Computed values

Compound, System, Theory, Remark, Hf 4f CLS vs. the average BE in the defect-free m-HfO2 interior [eV]
"HfO2 (monoclinic, (001) orientation) on SiO2 (amorphous)", Hf atom (bonded to 6 O at 1.90 to 2.24 Å and 1 H at 1.94 Å; bonded to the added H; 1.6 Å into the monoclinic HfO2 from the interface) at interstitial H (charge -1; 0.4 Å into the monoclinic HfO2 from the interface) in a stack, r2SCAN ΔSCF on HSE06 geometries, atoms' shifts narrowly missed their lab check; one small model of the interface; the frozen core made Hf's shifts 21% too large in test molecules, -1.09